Ta$_{13}$ZnC$_{14}$ (10$\bar{1}$1) (space group R$\bar{3}$, #148) was studied in r2SCAN, where its surface energy γ equals 2.08 J m⁻².